| Formula | Symmetry | Case | Method | Remark | Result |
|---|---|---|---|---|---|
| O vacancy near the interface of SiO2-on-Si(001) (structure model 3) | - | 0.1 Å into the amorphous SiO2 from interface 1, total charge +1, reaction: Si-H-Si → Si-Si + H on a nearby anion | DFT (r2SCAN) | one path at one site in one model; more than one step, with one saddle converged; only H's modes are counted; not checked against measurements | ZPE correction to the forward barrier (H) -0.100 eV; zero-point energy contribution to the forward reaction barrier for deuterium -0.070 eV; zero-point energy correction to the reverse barrier for hydrogen -0.181 eV; ΔE_ZPE,rev (D) -0.128 eV; ZPE correction to the reaction energy (H) 0.081 eV; reaction ZPE change, products minus reactants, with D 0.058 eV |
| InSb (F-43m) with Zn on 6.25% of the In sites (9.0×10²⁰ cm⁻³) | - | periodic array of neutral dopants, at the undoped r2SCAN+rVV10 lattice, no spin-orbit coupling | DFT (r2SCAN) | the same calculation in HSE06 missed its lab check | calculated energy gap change of the dopant-free host with an equal number of holes in a homogeneous neutralizing background 0.008 eV; absorption-edge blueshift for the pristine host with as many holes and a uniform compensating background 0.621 eV; Drude effective mass of the pure host with as many valence-band holes on a homogeneous negative background 0.404 mₑ; unscreened free-carrier plasma energy of the dopant-free host under p-type jellium doping to the same carrier concentration 1.75 eV |
| Al/Cu-terminated θ-CuAl2(101) slab with adsorbed AlCl | - | 1.41 nm² of surface per periodic cell | rev-vdW-DF2 | - | work function Φ at 0.7 nm⁻² 5.00 eV; average net Bader charge on each adsorbate at 0.7 nm^-2 0.19 e; work function Φ at 4.3 nm⁻² 5.45 eV; average net Bader charge on each adsorbate at 4.3 nm^-2 0.19 e; work function Φ at 5.7 nm⁻² 5.50 eV; average net Bader charge on each adsorbate at 5.7 nm^-2 0.22 e |
| hydroxylated anatase TiO2(001) surface (4.7 terminal OH/nm²) | - | Hf atom (bonded to 4 F, and to 3 O of the surface) of intact adsorbed HfF4, surface coverage 0.78 nm⁻² | r²SCAN+rVV10 | the real surface's full reconstruction is left out | d_min(Hf–F) 1.90 Å; longest Hf–F bond length 2.17 Å; shortest adsorbate–surface Hf–O distance 2.14 Å; longest adsorbate–surface Hf–O bond 2.21 Å; Δz above the uppermost heavy atom of the adsorbate-free surface 0.1 Å |
| amorphous Ga-Zn oxide (Ga:Zn = 1:2) | - | Zn atom (with a share of the trapped electrons; neighbours O at 2.05, 2.07 and 2.12 Å; nearest metal Zn at 2.38 Å; 1.41 Å from the defect) at an O vacancy with one H 4.0 Å away (charge -1; as H on metal; the missing O was bonded to 1 Ga and 2 Zn; the metals nearest to the vacant site are Zn at 1.4 Å, Zn at 1.7 Å, Ga at 2.1 Å, Ga at 3.1 Å and Zn at 3.2 Å) | HSE06 ΔSCF on r²SCAN geometries | not checked against measurements; a learned potential made the glass; metals trap two of the electrons, and in HSE06 such forms are almost never as stable as charge +1; without the cell's charged background, about 0.2 eV higher per unit of positive charge | Zn 2p core-level shift (CLS) from the mean Zn binding energy in the pristine film -0.15 eV |
| reaction N2O* → N2* + O* on Ru(0001) precovered with 1.3 hfac per nm² | - | 1.59 nm² cell, hfac: hexafluoroacetylacetonate | optB88-vdW//rev-vdW-DF2 | the same calculation in rev-vdW-DF2 missed its lab check on clean surfaces' barriers | reaction barrier measured from the adsorbed reactant 0.08 eV; reverse reaction barrier with respect to separately adsorbed products 3.21 eV; transition-state energy relative to the gas-phase reactant -1.10 eV |
| Cu at the Σ5 (310)[001] symmetric tilt grain boundary in bcc Ta | - | substituting for Ta 3.2 Å from the boundary plane, one solute atom per 1.04 nm² | DFT (r2SCAN) | this method missed its lab check | ΔE_seg (bulk Ta substitutional reference, negative = exothermic segregation) -0.30 eV |
| Mo | Im-3m | random substitution of molybdenum by zirconium, concentration of 6.0 per 100 host sites, no thermal vibrations, isotropic average | r²SCAN + Kubo-Greenwood on PBEsol geometries | - | residual electrical resistivity 6.4 uOhm cm; concentration-normalised residual resistivity of the defects 1.1 μΩ cm per % of sites |